* layered hexagonal phase of AlN containing zinc at 33.3% and tantalum at 16.7% of the cation sites, constrained to stay flat, stress-free, one quasi-random Al24Zn16Ta8N48 cell: r²SCAN+rVV10 effective coordination number (ECN) of N 4.2, average length of bonds to N 1.988 Å
* layered hexagonal phase of GaN containing zinc at 8.33% and silicon at 8.33% of the cation sites, constrained to stay flat, stress-free, one quasi-random Ga40Zn4Si4N48 cell: r²SCAN+rVV10 effective coordination number (ECN) of N 3.6, average length of bonds to N 1.928 Å